Simulation summary

palladium diffusion in bulk face-centered cubic copper
functional: RPBE
remark: the same calculation in r2SCAN missed its lab check
activation enthalpy of diffusion, including any defect formation enthalpy: 1.82 eV

Cl migration along the Σ5 (310)[001] symmetric tilt grain boundary in fcc Rh
functional: PBEsol
remark: the same calculation in r2SCAN missed its lab check; may depend on the cell's width
Q along [001] (formation + migration): 1.48 eV
activation energy in the easiest direction minus the bulk value: -1.81 eV
Qgb,min − Q_bulk + E_seg: -3.34 eV

in-plane diffusion of Si in the Σ3 (111)/[11̄0] symmetric tilt GB of BCC Mo
functional: RPBE
remark: the same calculation in r2SCAN missed its lab check
Q along [11̄0] (formation + migration): 1.81 eV
Q along [112̄] (formation + migration): 1.81 eV
activation energy in the easiest direction minus the bulk value: -1.98 eV
Qgb,min − Q_bulk + E_seg: -2.84 eV

boundary diffusion of N in hcp Ru along the (112̄2)[11̄00] symmetric tilt boundary
functional: PBEsol
remark: the same calculation in r2SCAN missed its lab check
Q along [11̄00] (formation + migration): 1.27 eV
Q along [112̄3̄] (formation + migration): 1.11 eV
activation energy in the easiest direction minus the bulk value: 0.04 eV
Qgb,min − Q_bulk + E_seg: -0.73 eV

In diffusion in bulk fcc Ir
functional: PBEsol
remark: the same calculation in r2SCAN missed its lab check
activation enthalpy of diffusion, including any defect formation enthalpy: 4.28 eV